Computed values

We ran mTASK on Zn2Pt2Sm (space group P4/mmm, No. 123) (biaxially strained by +0.8% in the (110) plane) and found that its calculated band gap is 0.00 eV. We ran GGA-PBEsol on Au4CdCa3Ba3 (space group Cm, No. 8) and found that its calculated band gap is 0.00 eV. When orthorhombic SnTi3 (shear strain of +1.12% between the [100] and [010] directions) is calculated with HSE, the calculated band gap is 0.00 eV. When Nb3HfCN2 (space group Imm2, No. 44) is calculated with PBEsol+DMFT, the calculated band gap is 0.00 eV. We ran r²SCAN on Ag5PO4Se (space group P4/nmm) and found that its calculated band gap is 0.61 eV. We ran HSE on BP (space group P6_3/mmc, No. 194) and found that its calculated band gap is 1.20 eV. When BP (zinc blende, F-43m) is measured, the band gap is 2.0 eV. We ran HSE on Au2PbBaAs2 (space group P-3m1, No. 164) (+1.6% biaxial strain in (11-20), no Poisson relaxation) and found that its calculated band gap is 0.00 eV. We ran evGW0@PBEsol on Cd5OTe4 (space group I-4m2, No. 119) (-3.6% uniaxial deformation along [001]) and found that its calculated band gap is 1.08 eV.